formula & space group & system & experiment & theory & calculated band-gap energy [eV] \\
\hline
AlInIr$_2$Sc$_4$ & #47 & - & - & LAK & 0.00 \\
zinc-blende GaAs & F-43m & - & band gap 1.5 eV (zincblende) & B3LYP & 1.59 \\
AlInCdO$_4$ & #74 & biaxial ε$_∥$ = +3%, (001) plane & - & HSE06@PBE & 2.66 \\
BiHfSrKO$_6$ & #216 & biaxial ε$_∥$ = +0.75%, (001) plane & - & HSE06@PBE & 3.23 \\
Hg$_7$S$_4$Se$_3$ & #160 & - & - & TPSS & 0.00 \\
Sn$_2$In$_3$Ag$_3$ & #25 & - & - & LDA & 0.00 \\
W5Mo2 & Fmmm & +3% biaxial strain in the (001) plane, other dimensions held & - & PBE & 0.00 \\
Sn$_3$TiS$_8$ & #166 & - & - & LDA & 0.44 \\